First-principles data

CrWP₂ in P6₃/mmc was studied in DFT-r2SCAN, where its ρ equals 8.59 g/cm3, its E_hull (compound itself excluded from the hull) equals -15 meV per atom, its crystal binding energy relative to isolated atoms equals 5.07 eV atom⁻¹ and its density of states at the Fermi energy equals 0.30 per eV per atom.
Ni₄Ti₅ in P6₃/mcm was studied in DFT-r2SCAN, where its ρ equals 6.28 g/cm3, its E_hull (compound itself excluded from the hull) equals 99 meV per atom, its crystal binding energy relative to isolated atoms equals 4.93 eV atom⁻¹ and its density of states at the Fermi energy equals 1.04 per eV per atom.
When NaIO4 (tetragonal, I41/a) is measured, the density is 4.12 g/cm³ (single crystal). NaIO₄ in Pnc2 was studied in DFT-r2SCAN, where its ρ equals 4.64 g/cm3 and its crystal binding energy relative to isolated atoms equals 2.96 eV atom⁻¹.
Ti₂N₂BrCl in Pmmn was studied in r²SCAN+D3, where its ρ equals 3.81 g/cm3 and its E_hull (compound itself excluded from the hull) equals 3 meV per atom.
TmErN₂ in R3̄m was studied in DFT-PBEsol, where its ρ equals 11.14 g/cm3 and its density of states at the Fermi energy equals 0.01 per eV per atom.
When NiTi (Pm-3m) is measured, the density is 6.45 g/cm³ (austenite, typical value for wire). Within DFT-r2SCAN, NiTi austenite is found to have a ρ of 6.63 g/cm3, a crystal binding energy relative to isolated atoms of 5.00 eV atom⁻¹ and a density of states at the Fermi energy of 1.23 per eV per atom.
Within DFT-r2SCAN, BeFe₂V in Fm3̄m is found to have a ρ of 6.98 g/cm3, an E_hull (compound itself excluded from the hull) of 134 meV per atom, a crystal binding energy relative to isolated atoms of 4.49 eV atom⁻¹ and a density of states at the Fermi energy of 0.71 per eV per atom.
Within r²SCAN+rVV10, Mo₃Ta₂ in I4/mmm (non-spin-polarized) is found to have a ρ of 13.22 g/cm3, a crystal binding energy relative to isolated atoms of 7.14 eV atom⁻¹ and a density of states at the Fermi energy of 0.548 per eV per atom.
Within r²SCAN+rVV10, Mn₂KNS in I4mm is found to have a ρ of 3.63 g/cm3, an E_hull (compound itself excluded from the hull) of 190 meV per atom and a crystal binding energy relative to isolated atoms of 3.95 eV atom⁻¹.
HgBaF₄ in I4/mcm was studied in r²SCAN+rVV10, where its ρ equals 6.59 g/cm3, its E_hull (compound itself excluded from the hull) equals 34 meV per atom and its crystal binding energy relative to isolated atoms equals 3.99 eV atom⁻¹.
HgPdS2 in P21/c was studied in DFT-r2SCAN, where its ρ equals 7.37 g/cm3, its E_hull (compound itself excluded from the hull) equals 9 meV per atom and its crystal binding energy relative to isolated atoms equals 2.96 eV atom⁻¹.
Sc2FeIr4SiB2 in P4/mbm was studied in DFT-r2SCAN, where its ρ equals 12.84 g/cm3, its E_hull (compound itself excluded from the hull) equals -17 meV per atom, its crystal binding energy relative to isolated atoms equals 6.71 eV atom⁻¹ and its density of states at the Fermi energy equals 0.10 per eV per atom.
Rb₂Te₃ in Pmmn was studied in DFT-r2SCAN, where its ρ equals 4.50 g/cm3, its E_hull (compound itself excluded from the hull) equals 7 meV per atom and its crystal binding energy relative to isolated atoms equals 2.53 eV atom⁻¹.
NaPdIn in Cmcm was studied in DFT-r2SCAN, where its ρ equals 5.44 g/cm3, its E_hull (compound itself excluded from the hull) equals 77 meV per atom, its crystal binding energy relative to isolated atoms equals 2.88 eV atom⁻¹ and its density of states at the Fermi energy equals 0.37 per eV per atom.
Within r²SCAN+U, MnBaO₂ in R3̄m is found to have a ρ of 6.03 g/cm3.
Pt₂Ba₂Ge in Fdd2 was studied in DFT-PBE, where its ρ equals 9.23 g/cm3, its E_hull (compound itself excluded from the hull) equals 91 meV per atom, its crystal binding energy relative to isolated atoms equals 4.49 eV atom⁻¹ and its density of states at the Fermi energy equals 0.30 per eV per atom.
In experiments on TaN (hexagonal, P-62m), the cohesive energy is 7.8 eV per atom (atomization enthalpy at 298 K, thermochemical cycle). In experiments on TaN (phase not stated), the density is 14.1 g/cm³ (X-ray density). theta-TaN in P6̄m2 (non-spin-polarized) was studied in DFT-r2SCAN, where its ρ equals 15.03 g/cm3, its crystal binding energy relative to isolated atoms equals 7.71 eV atom⁻¹ and its density of states at the Fermi energy equals 0.03 per eV per atom.
Within r²SCAN+U, RuNiLiO₄ in Imma is found to have a ρ of 5.15 g/cm3, an E_hull (compound itself excluded from the hull) of 7 meV per atom and a density of states at the Fermi energy of 0.08 per eV per atom.
AgCsBr₂ in P4/nmm was studied in r²SCAN+rVV10, where its ρ equals 4.80 g/cm3, its E_hull (compound itself excluded from the hull) equals -3 meV per atom and its crystal binding energy relative to isolated atoms equals 2.98 eV atom⁻¹.
Al₂Rh₂V in P4mm was studied in DFT-PBE, where its ρ equals 7.61 g/cm3, its E_hull (compound itself excluded from the hull) equals 12 meV per atom, its crystal binding energy relative to isolated atoms equals 5.59 eV atom⁻¹ and its density of states at the Fermi energy equals 0.37 per eV per atom.
Within DFT-PBE, Cs3NaTe in Pm-3m is found to have a ρ of 2.21 g/cm3, an E_hull (compound itself excluded from the hull) of 92 meV per atom and a crystal binding energy relative to isolated atoms of 1.66 eV atom⁻¹.
Within r²SCAN+D3, Ti₂PTe₂ in R3̄m is found to have a ρ of 5.81 g/cm3, an E_hull (compound itself excluded from the hull) of -9 meV per atom and a density of states at the Fermi energy of 0.40 per eV per atom.
Gd3AlO6 in Cmc21 was studied in DFT-r2SCAN, where its ρ equals 7.24 g/cm3, its E_hull (compound itself excluded from the hull) equals 12 meV per atom and its crystal binding energy relative to isolated atoms equals 6.91 eV atom⁻¹.
Within r²SCAN+U+rVV10, FeSr₂O₃Br in P4/nmm is found to have a ρ of 5.10 g/cm3 and an E_hull (compound itself excluded from the hull) of -24 meV per atom.